First-principles data

Q: What does rev-vdW-DF2 give for Hf$_2$Sn$_2$Se$_5$S$_3$ (Cm, monoclinic)?
A: The energy of mixing from HfSnS4 and HfSnSe4 in the P3m1 structure is -6.022 meV/atom.